## reduced-density amorphous InGaZnO4 (ρ = 4.75 g cm⁻³), O atom (bonded to 1 In and 2 Ga; 2.64 Å from the defect) at an O vacancy holding two H (charge +2; as one H on metal and a hydroxyl; the missing O was bonded to 2 In, 1 Ga and 1 Zn; nearest metals Ga at 1.9 Å, In at 2.2 Å, In at 2.6 Å, Zn at 2.6 Å and Zn at 3.5 Å)
DFT (r2SCAN) results
remark: not checked against measurements; a learned potential made the glass; without the cell's charged background, about 0.2 eV higher per unit of positive charge; with the core hole its sign may differ
initial-state O 1s core-level binding energy shift relative to the O average in the defect-free film: 0.22 eV
initial-state O 1s core-level binding energy shift relative to the same atom in the defect-free structure: 0.23 eV